Calculated properties

step in which adsorbed CH2C(CH)C(CH2)O and adsorbed O react to give adsorbed CH2C(C)C(CH2)O and adsorbed OH on Ru(10-11) by rev-vdW-DF2 => breaking C-H bond distance at the TS 1.40 Å, length of the forming H-O bond in the transition state 1.18 Å, magnitude of the imaginary frequency at the transition state in the rigid-slab approximation 1286 cm-1, net Bader charge on the adsorbate in the activated complex -1.64 e, ZPE difference between transition state and initial state -0.14 eV
elementary step cyclo[CH2CH2CH2CH2CH2CH]* → cyclo[CH2CH2CH2CH2CHCH]* + H* on the Ir(111) surface by rev-vdW-DF2 => breaking C-H bond distance at the TS 1.57 Å, magnitude of the imaginary frequency at the transition state in the rigid-slab approximation 721 cm-1, net Bader charge on the adsorbate in the activated complex 0.05 e, ZPE difference between transition state and initial state -0.09 eV